DFT results

r2SCAN+U+rVV10 gives MnMgTl2Br6 (space group P21/c) an energy above the convex hull of 35 meV per atom, a density of 5.61 g/cm^3 and a SOC-corrected formation energy of -1.217 eV atom⁻¹.

r2SCAN+U gives Fe2CaF10 (space group Pc) a V_zz(Ca) of -0.65 ×10²¹ V/m², an EFG asymmetry (Ca) of 0.27, a size of the Ca NMR quadrupolar coupling C_Q of 0.645 MHz and a highest-frequency Ca NQR line of 0.137 MHz.

r2SCAN gives NiCoW (space group Imm2) a K_0 of 265 GPa.

r2SCAN predicts that In3Pt12Nb (space group P4/mmm) has an atomic volume of 16.0 Å^3/atom.

r2SCAN gives Co2Ce2Ge2C (space group C2/m) an atomic volume of 17.3 Å^3/atom.

r2SCAN+rVV10 predicts that Au4MgBa2Sb3 (space group P-4m2) has a R at λ = 450 nm of 49 %, a R at λ = 550 nm of 52 %, a R at λ = 633 nm of 51 % and a R at λ = 650 nm of 51 %.

r2SCAN shifted to the HSE06 gap gives Na2PbB2O6 (space group R-3) a zero-frequency electronic refractive index of 1.82, an electronic contribution to the dielectric constant of 3.32, a n at 589 nm of 1.87, a birefringence in the long-wavelength limit of 0.101, a Δn(589 nm) of 0.123 and an Abbe number V_d of 20.

r2SCAN+rVV10 gives C12H14I6N2 (space group P-1) an effective hole mass 10° away from the [111] direction of 2.0 m_e, an effective hole mass 5° away from the [11−1] direction of 2.1 m_e and an effective hole mass 12° away from the [1−10] direction of 11 m_e.